compound & system & theory & remark & ⁷¹Ga NMR quadrupolar coupling parameter C_Q [MHz] & EFG asymmetry parameter η \\
\hline
non-crystalline InGaZnO$_4$ formed by cooling at 3 kelvin per picosecond & Ga atom (bonded to 4 O; 2.37 Å from the defect) at interstitial H (charge -1; as a hydroxyl; nearest metals Ga at 2.4 Å, Zn at 2.5 Å, Zn at 2.9 Å, Zn at 2.9 Å and Ga at 3.1 Å) & r²SCAN & such values missed their lab check; a learned potential made the glass; metals trap two of the electrons, and in HSE06 such forms are almost never as stable as charge +1 & -16.9 & 0.31 \\